Computed values

ZnCa$_4$O$_5$ (space group I4, #79) by HSE06 with spin-orbit coupling where it matters, over all directions => average electron effective mass 0.43 m₀
NaInSe2 (space group R-3m) by r²SCAN+rVV10, without spin-orbit coupling, over all directions => average electron effective mass 0.36 m₀
W$_2$ZrO$_8$ (space group C2/c, #15) by r²SCAN, without spin-orbit coupling, over all directions => average electron effective mass 2.18 m₀
Al$_2$Ga$_2$Bi$_2$O$_9$ (space group Pbam, #55) by r2SCAN meta-GGA => average electron effective mass 0.63 m₀
ordered MgGeAs$_{1.5}$P$_{0.5}$ (space group C2, #5) by r²SCAN, without spin-orbit coupling, over all directions => average electron effective mass 0.22 m₀
YMoO3 (space group Pnma) by HSE06 with spin-orbit coupling where it matters, over all directions (remark: without spin-orbit coupling) => average electron effective mass 1.19 m₀
scheelite-type WSrO$_4$ by HSE06 with spin-orbit coupling where it matters, over all directions => average electron effective mass 3.26 m₀
TlKSiSe$_3$ (space group C2/m, #12) by r²SCAN+rVV10, without spin-orbit coupling, over all directions => average electron effective mass 0.95 m₀
GaBiO$_3$ (space group Pcca, #54) by r²SCAN+rVV10, without spin-orbit coupling, over all directions => average electron effective mass 0.36 m₀
Sb$_2$AsS$_2$ (space group C2/m, #12), carriers: electrons by HSE06 with spin-orbit coupling where it matters, over all directions => average electron effective mass 0.23 m₀
Au2(SeO3)2(SeO4) (space group Cmc21) by r²SCAN+rVV10, without spin-orbit coupling, over all directions => average electron effective mass 0.54 m₀
BiSrO$_3$ (space group R3, #146) by r²SCAN, without spin-orbit coupling, over all directions => average electron effective mass 3.69 m₀
Ti$_2$K$_6$O$_7$ (space group P2$_1$/c, #14), carriers: electrons by HSE06 with spin-orbit coupling where it matters, over all directions => average electron effective mass 0.59 m₀
FeBrCl (space group P63mc) by HSE06 with spin-orbit coupling where it matters, over all directions (remark: without spin-orbit coupling) => average electron effective mass 8.62 m₀
cubic AgCs$_2$SbBr$_6$ by r²SCAN+rVV10, without spin-orbit coupling, over all directions => average electron effective mass 0.28 m₀
tetragonal InTlTe$_2$ by HSE06 with spin-orbit coupling where it matters, over all directions => average electron effective mass 0.31 m₀